DFT results

Compound  Symmetry  System  Functional  Calculated smallest direct gap [eV]
monoclinic In2GeSiO7  Cm  -  DFT-PBEsol  2.564
orthorhombic Zr2PbBaO6  Amm2  -  DFT-HSE06  5.128
InGa2AlO6  R3  -  GW (G0W0 from PBE)  4.101
orthorhombic VAgK2S4  Fddd  on the lattice of K2AgVSe4  DFT-PBE  1.440